Computed values

C26H30Cl2F2N4O2Pd in P-1
functional: r2SCAN+rVV10
energy separation between the two highest valence bands: 0.06 eV